Relaxed structures from a DFT study of Ta on W's site at the coherent twin boundary on (112) in W (Im-3m)

They can include metastable forms and reference structures, such as a clean host or a free molecule. Learned potentials proposed many of the starting structures, and made any amorphous part.

A guest at one site (TaW167), relaxed in r2SCAN with the slip held:
168
Lattice="0 -8.9631 0 8.2331 4.4815 0 0 0 36.4246" pbc="T T T"
W 0.916 -6.722 1.207
W 3.661 -6.722 1.206
W 0.916 -2.241 1.207
W 3.66 -2.241 1.206
W 6.404 -2.241 1.206
W 6.405 2.241 1.206
W 0.004 -4.482 2.501
W 2.748 -4.482 2.5
W 5.494 -4.481 2.5
W 0.004 0 2.501
W 2.748 0 2.5
W 5.494 -0.001 2.5
W 1.838 -6.722 3.794
W 1.836 -2.241 3.796
W 4.58 -2.241 3.797
W 7.326 -2.241 3.797
W 4.58 2.241 3.795
W 7.325 2.241 3.796
W 0.926 -4.479 5.081
W 3.672 -4.483 5.08
W 6.412 -4.484 5.083
W 0.926 -0.003 5.081
W 3.672 0.001 5.08
W 6.412 0.002 5.083
W 2.742 -6.722 6.383
W 2.743 -2.241 6.385
W 5.484 -2.241 6.381
W 8.227 -2.241 6.369
W 5.489 2.241 6.381
W 8.229 2.241 6.382
W 1.843 -4.467 7.642
W 4.582 -4.482 7.649
W 7.323 -4.48 7.648
W 1.843 -0.015 7.642
W 4.582 0.001 7.649
W 7.323 -0.001 7.648
Ta 0.894 -6.722 9.022
W 3.673 -6.722 9.022
W 0.902 -2.241 9.022
W 3.649 -2.241 9.022
W 6.361 -2.241 9.022
W 6.397 2.241 9.022
W 1.843 -4.467 10.402
W 4.582 -4.482 10.396
W 7.323 -4.48 10.396
W 1.843 -0.015 10.402
W 4.582 0.001 10.396
W 7.323 -0.001 10.396
W 2.742 -6.722 11.661
W 2.743 -2.241 11.659
W 5.484 -2.241 11.663
W 8.227 -2.241 11.676
W 5.489 2.241 11.664
W 8.229 2.241 11.662
W 0.926 -4.479 12.964
W 3.672 -4.483 12.965
W 6.412 -4.484 12.962
W 0.926 -0.003 12.964
W 3.672 0.001 12.965
W 6.412 0.002 12.962
W 1.836 -2.241 14.248
W 4.58 -2.241 14.248
W 7.326 -2.241 14.247
W 4.58 2.241 14.25
W 7.325 2.241 14.249
W 1.838 -6.722 14.251
W 0.004 -4.482 15.544
W 2.748 -4.482 15.544
W 5.494 -4.481 15.545
W 0.004 0 15.544
W 2.748 0 15.544
W 5.494 -0.001 15.545
W 0.916 -6.722 16.838
W 3.661 -6.722 16.839
W 0.916 -2.241 16.838
W 3.66 -2.241 16.838
W 6.404 -2.241 16.838
W 6.405 2.241 16.838
W 1.83 -4.482 18.133
W 4.574 -4.482 18.133
W 7.318 -4.482 18.133
W 1.83 0 18.133
W 4.574 0 18.133
W 7.318 0 18.133
W 2.743 -6.722 19.427
W 2.743 -2.241 19.427
W 5.487 -2.241 19.427
W 8.231 -2.241 19.427
W 5.487 2.241 19.427
W 8.232 2.241 19.427
W 0.911 -4.481 20.721
W 3.655 -4.481 20.721
W 6.4 -4.482 20.721
W 0.911 0 20.721
W 3.655 0 20.721
W 6.4 0 20.721
W 1.823 -6.722 22.016
W 1.822 -2.241 22.016
W 4.567 -2.241 22.016
W 7.311 -2.241 22.016
W 4.567 2.241 22.016
W 7.311 2.241 22.017
W 2.734 -4.482 23.303
W 5.478 -4.482 23.303
W 8.222 -4.481 23.303
W 2.734 0 23.303
W 5.478 0 23.303
W 8.222 0 23.303
W 0.915 -6.722 24.602
W 3.659 -6.722 24.602
W 0.915 -2.241 24.602
W 3.66 -2.241 24.602
W 6.404 -2.241 24.602
W 6.404 2.241 24.602
W 1.824 -4.482 25.866
W 4.568 -4.482 25.865
W 7.313 -4.482 25.865
W 1.824 0 25.866
W 4.568 0 25.865
W 7.313 0 25.865
W 0.013 -6.722 27.235
W 2.758 -6.722 27.235
W 0.013 -2.241 27.235
W 2.758 -2.241 27.235
W 5.502 -2.241 27.235
W 5.502 2.241 27.235
W 1.824 -4.482 28.604
W 4.568 -4.482 28.604
W 7.313 -4.482 28.604
W 1.824 0 28.604
W 4.568 0 28.604
W 7.313 0 28.604
W 0.915 -6.722 29.867
W 3.659 -6.722 29.867
W 0.915 -2.241 29.867
W 3.66 -2.241 29.867
W 6.404 -2.241 29.867
W 6.404 2.241 29.868
W 2.734 -4.482 31.167
W 5.478 -4.482 31.167
W 8.222 -4.481 31.167
W 2.734 0 31.167
W 5.478 0 31.167
W 8.222 0 31.167
W 1.823 -6.722 32.453
W 1.822 -2.241 32.453
W 4.567 -2.241 32.453
W 7.311 -2.241 32.453
W 4.567 2.241 32.453
W 7.311 2.241 32.453
W 0.911 -4.481 33.748
W 3.655 -4.481 33.748
W 6.4 -4.482 33.748
W 0.911 0 33.748
W 3.655 0 33.748
W 6.4 0 33.748
W 2.743 -6.722 35.043
W 2.743 -2.241 35.043
W 5.487 -2.241 35.043
W 8.231 -2.241 35.043
W 5.487 2.241 35.042
W 8.232 2.241 35.043
W 1.83 -4.482 36.337
W 4.574 -4.482 36.336
W 7.318 -4.482 36.337
W 1.83 0 36.337
W 4.574 0 36.336
W 7.318 0 36.337

A guest at one site (TaW167), relaxed in r2SCAN with the slip held:
168
Lattice="0 -8.9631 0 8.2331 4.4815 0 0 0 36.4246" pbc="T T T"
W 0.915 -6.722 1.206
W 3.66 -6.722 1.206
W 0.915 -2.241 1.206
W 3.66 -2.241 1.206
W 6.406 -2.241 1.206
W 6.406 2.241 1.206
W 0.004 -4.482 2.499
W 2.747 -4.482 2.501
W 5.491 -4.482 2.501
W 0.005 0 2.504
W 2.749 0 2.497
W 5.491 0 2.499
W 1.836 -6.72 3.794
W 1.836 -2.243 3.794
W 4.582 -2.24 3.793
W 7.323 -2.239 3.794
W 4.582 2.24 3.793
W 7.323 2.239 3.794
W 0.922 -4.482 5.082
W 3.669 -4.482 5.085
W 6.412 -4.482 5.082
W 0.92 0 5.072
W 3.67 0 5.086
W 6.417 0 5.079
W 0.001 -6.724 6.386
W 2.751 -6.71 6.376
W 2.751 -2.253 6.376
W 0.001 -2.239 6.386
W 5.491 -2.241 6.381
W 5.491 2.241 6.381
W 4.616 0 7.644
W 7.328 0 7.644
W 1.843 -4.482 7.652
W 4.589 -4.482 7.65
W 7.307 -4.482 7.651
Ta 1.853 0 7.674
W 0.901 -6.697 9.036
W 3.648 -6.716 9.028
W 0.901 -2.266 9.036
W 3.648 -2.248 9.028
W 6.392 -2.238 9.026
W 6.392 2.238 9.026
W 1.833 -4.482 10.4
W 4.581 -4.482 10.393
W 7.33 -4.482 10.39
W 1.827 0 10.432
W 4.565 0 10.388
W 7.317 0 10.396
W 2.743 -6.717 11.665
W 2.743 -2.246 11.665
W 5.487 -2.241 11.66
W 8.226 -2.237 11.666
W 5.487 2.241 11.66
W 8.226 2.237 11.666
W 0.922 -4.482 12.963
W 3.67 -4.482 12.959
W 6.413 -4.482 12.96
W 0.925 0 12.962
W 3.673 0 12.964
W 6.409 0 12.961
W 1.836 -6.722 14.249
W 1.836 -2.241 14.249
W 4.581 -2.241 14.248
W 7.325 -2.242 14.247
W 4.581 2.241 14.248
W 7.325 2.242 14.247
W 0.003 -4.482 15.544
W 2.748 -4.482 15.543
W 5.492 -4.482 15.542
W 0.004 0 15.546
W 2.748 0 15.543
W 5.494 0 15.544
W 0.917 -6.722 16.838
W 3.661 -6.723 16.838
W 0.917 -2.241 16.838
W 3.661 -2.241 16.838
W 6.405 -2.24 16.839
W 6.405 2.24 16.839
W 1.831 -4.482 18.132
W 4.575 -4.482 18.132
W 7.319 -4.482 18.132
W 1.831 0 18.133
W 4.574 0 18.132
W 7.319 0 18.132
W 0 -6.722 19.426
W 2.744 -6.722 19.426
W 0 -2.241 19.426
W 2.744 -2.241 19.426
W 5.489 -2.241 19.426
W 5.489 2.241 19.426
W 0.913 -4.482 20.72
W 3.657 -4.482 20.72
W 6.401 -4.482 20.721
W 0.912 0 20.72
W 3.657 0 20.72
W 6.401 0 20.72
W 1.824 -6.722 22.016
W 1.824 -2.241 22.016
W 4.568 -2.241 22.016
W 7.313 -2.241 22.016
W 4.568 2.241 22.016
W 7.313 2.241 22.016
W 2.735 -4.482 23.302
W 5.479 -4.482 23.302
W 8.224 -4.482 23.302
W 2.735 0 23.302
W 5.479 0 23.302
W 8.223 0 23.302
W 0.916 -6.722 24.601
W 3.661 -6.722 24.601
W 0.916 -2.241 24.601
W 3.661 -2.241 24.601
W 6.405 -2.241 24.601
W 6.405 2.241 24.601
W 1.825 -4.482 25.864
W 4.568 -4.482 25.865
W 7.313 -4.482 25.865
W 1.825 0 25.865
W 4.569 0 25.865
W 7.313 0 25.865
W 0.012 -6.722 27.234
W 2.756 -6.722 27.234
W 0.012 -2.241 27.234
W 2.756 -2.241 27.234
W 5.501 -2.241 27.234
W 5.501 2.241 27.234
W 1.822 -4.482 28.603
W 4.567 -4.482 28.603
W 7.311 -4.482 28.603
W 1.822 0 28.603
W 4.567 0 28.603
W 7.311 0 28.604
W 0.914 -6.722 29.867
W 3.658 -6.722 29.867
W 0.914 -2.241 29.867
W 3.658 -2.241 29.867
W 6.402 -2.241 29.867
W 6.402 2.241 29.867
W 2.732 -4.482 31.166
W 5.476 -4.482 31.166
W 8.221 -4.482 31.167
W 2.732 0 31.166
W 5.476 0 31.166
W 8.221 0 31.166
W 1.821 -6.722 32.452
W 1.821 -2.241 32.452
W 4.565 -2.241 32.453
W 7.309 -2.241 32.452
W 4.565 2.241 32.453
W 7.309 2.241 32.452
W 0.909 -4.482 33.748
W 3.653 -4.482 33.747
W 6.398 -4.482 33.748
W 0.909 0 33.747
W 3.653 0 33.748
W 6.398 0 33.747
W 2.741 -6.722 35.042
W 2.741 -2.241 35.042
W 5.485 -2.24 35.041
W 8.231 -2.241 35.042
W 5.485 2.24 35.041
W 8.231 2.241 35.042
W 1.829 -4.482 36.336
W 4.573 -4.482 36.337
W 7.317 -4.482 36.336
W 1.828 0 36.338
W 4.574 0 36.336
W 7.317 0 36.336

A guest at one site (TaW167), relaxed in r2SCAN with the slip held:
168
Lattice="0 -8.9631 0 8.2331 4.4815 0 0 0 36.4246" pbc="T T T"
W 0.919 -6.722 1.203
W 3.662 -6.722 1.204
W 0.917 -2.241 1.207
W 3.661 -2.241 1.208
W 6.407 -2.241 1.208
W 6.406 2.241 1.206
W 0.004 -4.478 2.499
W 2.75 -4.482 2.498
W 5.491 -4.483 2.5
W 0.004 -0.003 2.499
W 2.75 0.001 2.498
W 5.491 0.002 2.5
W 1.836 -6.722 3.796
W 1.835 -2.241 3.799
W 4.576 -2.241 3.796
W 7.318 -2.241 3.78
W 4.579 2.241 3.794
W 7.32 2.241 3.796
W 0.928 -4.468 5.077
W 3.668 -4.481 5.084
W 6.41 -4.483 5.086
W 0.928 -0.014 5.077
W 3.668 -0.001 5.084
W 6.41 0.002 5.086
W 2.756 -6.722 6.385
W 2.745 -2.241 6.389
W 5.468 -2.241 6.387
Ta 8.227 -2.241 6.389
W 5.48 2.241 6.383
W 8.231 2.241 6.387
W 1.836 -4.48 7.655
W 4.576 -4.482 7.655
W 7.314 -4.499 7.664
W 1.836 -0.002 7.655
W 4.576 0.001 7.655
W 7.314 0.017 7.664
W 0.908 -6.722 9.041
W 3.648 -6.722 9.027
W 0.906 -2.241 9.03
W 3.647 -2.241 9.029
W 6.392 -2.241 9.028
W 6.393 2.241 9.022
W 1.839 -4.479 10.4
W 4.583 -4.482 10.396
W 7.329 -4.48 10.403
W 1.839 -0.003 10.4
W 4.583 0 10.396
W 7.329 -0.001 10.403
W 0.002 -6.722 11.667
W 2.747 -6.722 11.661
W 0 -2.241 11.661
W 2.746 -2.241 11.662
W 5.49 -2.241 11.661
W 5.49 2.241 11.66
W 0.929 -4.481 12.962
W 3.673 -4.482 12.961
W 6.416 -4.481 12.961
W 0.929 0 12.962
W 3.673 0 12.961
W 6.416 0 12.961
W 1.838 -6.722 14.248
W 1.838 -2.241 14.247
W 4.582 -2.241 14.247
W 7.327 -2.241 14.247
W 4.582 2.241 14.247
W 7.326 2.241 14.247
W 0.004 -4.481 15.543
W 2.749 -4.481 15.543
W 5.493 -4.481 15.543
W 0.004 0 15.543
W 2.749 0 15.543
W 5.493 0 15.543
W 0.916 -6.722 16.837
W 3.661 -6.722 16.837
W 0.916 -2.241 16.837
W 3.661 -2.241 16.837
W 6.405 -2.241 16.838
W 6.405 2.241 16.837
W 1.829 -4.482 18.132
W 4.574 -4.482 18.131
W 7.318 -4.482 18.131
W 1.829 0 18.132
W 4.574 0 18.131
W 7.318 0 18.131
W 2.742 -6.722 19.425
W 2.742 -2.241 19.425
W 5.487 -2.241 19.425
W 8.231 -2.241 19.425
W 5.487 2.241 19.425
W 8.231 2.241 19.425
W 0.91 -4.482 20.72
W 3.654 -4.482 20.72
W 6.399 -4.482 20.72
W 0.91 0 20.72
W 3.654 0 20.72
W 6.399 0 20.72
W 1.821 -6.722 22.015
W 1.821 -2.241 22.015
W 4.565 -2.241 22.015
W 7.31 -2.241 22.015
W 4.565 2.241 22.015
W 7.31 2.241 22.015
W 2.732 -4.482 23.302
W 5.476 -4.482 23.302
W 8.22 -4.482 23.301
W 2.732 0 23.302
W 5.476 0 23.302
W 8.22 0 23.301
W 0.913 -6.722 24.601
W 3.657 -6.722 24.601
W 0.913 -2.241 24.601
W 3.657 -2.241 24.601
W 6.402 -2.241 24.601
W 6.402 2.241 24.601
W 1.821 -4.482 25.864
W 4.565 -4.482 25.864
W 7.31 -4.482 25.864
W 1.821 0 25.864
W 4.565 0 25.864
W 7.31 0 25.864
W 0.01 -6.722 27.233
W 2.754 -6.722 27.234
W 0.01 -2.241 27.234
W 2.754 -2.241 27.233
W 5.499 -2.241 27.234
W 5.499 2.241 27.234
W 1.824 -4.482 28.603
W 4.569 -4.481 28.603
W 7.313 -4.481 28.603
W 1.824 0 28.603
W 4.569 0 28.603
W 7.313 0 28.603
W 0.916 -6.722 29.867
W 3.661 -6.722 29.867
W 0.916 -2.241 29.866
W 3.66 -2.241 29.867
W 6.405 -2.241 29.867
W 6.405 2.241 29.866
W 2.736 -4.481 31.166
W 5.48 -4.482 31.166
W 8.224 -4.482 31.166
W 2.736 0 31.166
W 5.48 0 31.166
W 8.224 0 31.166
W 1.824 -6.722 32.452
W 1.824 -2.241 32.452
W 4.569 -2.241 32.452
W 7.313 -2.241 32.451
W 4.569 2.241 32.452
W 7.313 2.241 32.452
W 0.913 -4.482 33.747
W 3.657 -4.482 33.747
W 6.402 -4.482 33.747
W 0.913 0 33.747
W 3.657 0 33.747
W 6.402 0 33.747
W 0 -6.722 35.043
W 2.746 -6.722 35.041
W 0.001 -2.241 35.042
W 2.745 -2.241 35.042
W 5.489 -2.241 35.042
W 5.489 2.241 35.042
W 1.832 -4.482 36.336
W 4.577 -4.481 36.336
W 7.32 -4.481 36.337
W 1.832 0 36.336
W 4.577 0 36.336
W 7.32 0 36.337

A guest at one site (TaW167), relaxed in r2SCAN with the slip held:
168
Lattice="0 -8.9631 0 8.2331 4.4815 0 0 0 36.4246" pbc="T T T"
Ta 0.916 -6.722 1.211
W 3.678 -6.722 1.21
W 0.916 -2.241 1.211
W 3.665 -2.241 1.214
W 6.388 -2.241 1.212
W 6.4 2.241 1.208
W 2.751 -4.48 2.509
W 5.492 -4.482 2.51
W 2.751 -0.001 2.509
W 5.492 0 2.51
W 8.231 0.015 2.515
W 8.231 4.466 2.515
W 1.842 -6.722 3.821
W 1.841 -2.241 3.807
W 4.581 -2.241 3.809
W 7.325 -2.241 3.807
W 4.585 2.241 3.806
W 7.326 2.241 3.804
W 0.926 -4.479 5.095
W 3.672 -4.48 5.094
W 6.413 -4.481 5.095
W 0.926 -0.003 5.095
W 3.672 -0.002 5.094
W 6.413 0 5.095
W 2.744 -6.722 6.391
W 0 -2.241 6.392
W 2.745 -2.241 6.393
W 5.488 -2.241 6.395
W 8.231 -2.241 6.396
W 5.489 2.241 6.391
W 1.836 -4.482 7.656
W 4.58 -4.482 7.657
W 7.324 -4.482 7.657
W 1.836 0 7.656
W 4.58 0 7.657
W 7.324 0 7.657
W 0.904 -6.722 9.026
W 3.648 -6.722 9.027
W 0.903 -2.241 9.026
W 3.648 -2.241 9.027
W 6.392 -2.241 9.027
W 6.392 2.241 9.027
W 1.836 -4.481 10.396
W 4.581 -4.482 10.397
W 7.325 -4.482 10.396
W 1.836 0 10.396
W 4.581 0 10.397
W 7.325 0 10.396
W 0 -6.722 11.659
W 2.744 -6.722 11.659
W 0 -2.241 11.659
W 2.744 -2.241 11.659
W 5.489 -2.241 11.659
W 5.489 2.241 11.659
W 0.926 -4.481 12.959
W 3.671 -4.482 12.959
W 6.415 -4.482 12.959
W 0.926 0 12.959
W 3.671 0 12.959
W 6.415 0 12.959
W 1.837 -6.722 14.245
W 1.837 -2.241 14.245
W 4.581 -2.241 14.245
W 7.326 -2.241 14.245
W 4.581 2.241 14.245
W 7.326 2.241 14.245
W 0.004 -4.482 15.54
W 2.749 -4.481 15.54
W 5.493 -4.482 15.54
W 0.004 0 15.54
W 2.749 0 15.54
W 5.493 0 15.54
W 0.916 -6.722 16.835
W 3.661 -6.722 16.835
W 0.916 -2.241 16.835
W 3.661 -2.241 16.835
W 6.405 -2.241 16.835
W 6.405 2.241 16.835
W 1.83 -4.482 18.129
W 4.574 -4.482 18.129
W 7.318 -4.482 18.129
W 1.83 0 18.129
W 4.574 0 18.129
W 7.318 0 18.129
W 2.743 -6.722 19.423
W 2.743 -2.241 19.423
W 5.487 -2.241 19.423
W 8.232 -2.241 19.423
W 5.487 2.241 19.423
W 8.232 2.241 19.423
W 0.911 -4.481 20.717
W 3.655 -4.482 20.717
W 6.4 -4.482 20.717
W 0.911 0 20.717
W 3.655 0 20.717
W 6.4 0 20.717
W 1.822 -6.722 22.013
W 1.822 -2.241 22.013
W 4.567 -2.241 22.013
W 7.311 -2.241 22.013
W 4.567 2.241 22.013
W 7.311 2.241 22.013
W 2.733 -4.482 23.299
W 5.477 -4.481 23.299
W 8.222 -4.481 23.299
W 2.733 0 23.299
W 5.477 0 23.299
W 8.222 0 23.299
W 0.914 -6.722 24.599
W 3.659 -6.722 24.598
W 0.914 -2.241 24.599
W 3.659 -2.241 24.598
W 6.403 -2.241 24.599
W 6.403 2.241 24.599
W 1.822 -4.481 25.862
W 4.567 -4.481 25.862
W 7.311 -4.482 25.862
W 1.822 0 25.862
W 4.567 0 25.862
W 7.311 0 25.862
W 0.011 -6.722 27.231
W 2.755 -6.722 27.231
W 0.011 -2.241 27.232
W 2.756 -2.241 27.231
W 5.5 -2.241 27.231
W 5.5 2.241 27.231
W 1.823 -4.482 28.601
W 4.568 -4.482 28.6
W 7.312 -4.481 28.601
W 1.823 0 28.601
W 4.568 0 28.6
W 7.312 0 28.601
W 0.915 -6.722 29.865
W 3.66 -6.722 29.864
W 0.915 -2.241 29.865
W 3.66 -2.241 29.865
W 6.403 -2.241 29.865
W 6.404 2.241 29.864
W 2.734 -4.482 31.164
W 5.478 -4.481 31.164
W 8.222 -4.482 31.164
W 2.734 0 31.164
W 5.478 0 31.164
W 8.222 0 31.164
W 1.824 -6.722 32.448
W 4.567 2.241 32.449
W 1.822 -2.241 32.452
W 4.566 -2.241 32.452
W 7.311 -2.241 32.452
W 7.311 2.241 32.45
W 0.911 -4.479 33.745
W 3.656 -4.482 33.744
W 6.397 -4.483 33.745
W 0.911 -0.003 33.745
W 3.656 0 33.744
W 6.397 0.002 33.745
W 2.743 -6.722 35.041
W 2.742 -2.241 35.045
W 5.483 -2.241 35.042
W 8.226 -2.241 35.027
W 5.487 2.241 35.039
W 8.227 2.241 35.041
W 1.835 -4.467 36.331
W 4.574 -4.481 36.337
W 7.316 -4.483 36.338
W 1.835 -0.015 36.331
W 4.574 -0.001 36.337
W 7.316 0.001 36.338

A guest at one site (TaW167), relaxed in r2SCAN with the slip held:
168
Lattice="0 -8.9631 0 8.2331 4.4815 0 0 0 36.4246" pbc="T T T"
W 0.911 -6.707 1.221
W 3.663 -6.721 1.214
W 0.911 -2.256 1.221
W 3.663 -2.242 1.214
W 6.405 -2.24 1.215
W 6.405 2.24 1.215
W 0.005 -4.482 2.508
W 2.753 -4.482 2.511
W 5.493 -4.482 2.513
W 0.004 0 2.511
W 2.754 0 2.525
W 5.497 0 2.511
W 1.837 -6.72 3.808
W 1.837 -2.243 3.808
W 4.584 -2.243 3.807
W 7.324 -2.241 3.809
W 4.584 2.243 3.807
W 7.324 2.241 3.809
W 0.926 -4.482 5.092
W 3.671 -4.482 5.094
W 6.415 -4.482 5.095
W 0.925 0 5.095
W 3.671 0 5.091
W 6.416 0 5.092
W 0 -6.722 6.393
W 2.744 -6.722 6.393
W 0 -2.241 6.393
W 2.744 -2.241 6.393
W 5.488 -2.241 6.393
W 5.488 2.241 6.393
W 1.836 -4.482 7.656
W 4.581 -4.482 7.657
W 7.324 -4.482 7.657
W 1.837 0 7.655
W 4.58 0 7.657
W 7.324 0 7.656
W 0.904 -6.722 9.026
W 3.648 -6.722 9.026
W 0.904 -2.241 9.026
W 3.648 -2.241 9.026
W 6.392 -2.241 9.027
W 6.392 2.241 9.027
W 1.837 -4.482 10.396
W 4.581 -4.482 10.396
W 7.325 -4.482 10.396
W 1.837 0 10.396
W 4.581 0 10.396
W 7.326 0 10.396
W 0 -6.722 11.659
W 2.745 -6.722 11.659
W 0 -2.241 11.659
W 2.745 -2.241 11.659
W 5.489 -2.241 11.659
W 5.489 2.241 11.659
W 0.926 -4.482 12.958
W 3.671 -4.482 12.958
W 6.415 -4.482 12.958
W 0.926 0 12.958
W 3.671 0 12.958
W 6.415 0 12.958
W 1.837 -6.722 14.245
W 1.837 -2.241 14.245
W 4.581 -2.241 14.245
W 7.326 -2.241 14.245
W 4.581 2.241 14.245
W 7.326 2.241 14.245
W 0.004 -4.482 15.54
W 2.749 -4.482 15.54
W 5.493 -4.482 15.54
W 0.004 0 15.54
W 2.749 0 15.54
W 5.493 0 15.54
W 0.916 -6.722 16.834
W 3.661 -6.722 16.834
W 0.916 -2.241 16.834
W 3.661 -2.241 16.834
W 6.405 -2.241 16.834
W 6.405 2.241 16.834
W 1.83 -4.482 18.128
W 4.574 -4.482 18.128
W 7.318 -4.482 18.128
W 1.83 0 18.128
W 4.574 0 18.128
W 7.318 0 18.128
W 2.743 -6.722 19.422
W 2.743 -2.241 19.422
W 5.487 -2.241 19.423
W 8.232 -2.241 19.423
W 5.487 2.241 19.423
W 8.232 2.241 19.423
W 0.911 -4.482 20.717
W 3.655 -4.482 20.717
W 6.399 -4.482 20.717
W 0.911 0 20.717
W 3.655 0 20.717
W 6.399 0 20.717
W 1.822 -6.722 22.012
W 1.822 -2.241 22.012
W 4.566 -2.241 22.012
W 7.311 -2.241 22.012
W 4.566 2.241 22.012
W 7.311 2.241 22.012
W 2.733 -4.482 23.298
W 5.477 -4.482 23.299
W 8.222 -4.482 23.299
W 2.733 0 23.299
W 5.477 0 23.299
W 8.222 0 23.299
W 0.914 -6.722 24.598
W 3.659 -6.722 24.598
W 0.914 -2.241 24.598
W 3.659 -2.241 24.598
W 6.403 -2.241 24.598
W 6.403 2.241 24.598
W 1.822 -4.482 25.861
W 4.566 -4.482 25.861
W 7.311 -4.482 25.861
W 1.823 0 25.861
W 4.567 0 25.861
W 7.311 0 25.861
W 0.011 -6.722 27.231
W 2.755 -6.722 27.231
W 0.011 -2.241 27.231
W 2.755 -2.241 27.231
W 5.5 -2.241 27.23
W 5.5 2.241 27.23
W 1.824 -4.482 28.601
W 4.568 -4.482 28.601
W 7.312 -4.482 28.6
W 1.822 0 28.602
W 4.568 0 28.6
W 7.312 0 28.6
W 0.915 -6.722 29.864
W 3.659 -6.722 29.864
W 0.915 -2.241 29.864
W 3.659 -2.241 29.864
W 6.404 -2.241 29.864
W 6.404 2.241 29.864
W 2.733 -4.482 31.165
W 5.477 -4.482 31.165
W 8.222 -4.482 31.166
W 2.735 0 31.162
W 5.477 0 31.162
W 8.222 0 31.163
W 1.822 -6.72 32.449
W 1.822 -2.243 32.449
W 4.568 -2.24 32.448
W 7.309 -2.239 32.45
W 4.568 2.24 32.448
W 7.309 2.239 32.45
W 0.906 -4.482 33.746
W 3.654 -4.482 33.749
W 6.395 -4.482 33.746
W 0.905 0 33.732
W 3.655 0 33.746
W 6.399 0 33.744
W 2.749 -6.707 35.036
W 2.749 -2.256 35.036
W 5.488 -2.241 35.042
W 8.229 -2.24 35.043
W 5.488 2.241 35.042
W 8.229 2.24 35.043
W 1.83 -4.482 36.341
W 4.579 -4.482 36.343
W 7.302 -4.482 36.342
Ta 1.83 0 36.341
W 4.591 0 36.34
W 7.314 0 36.338
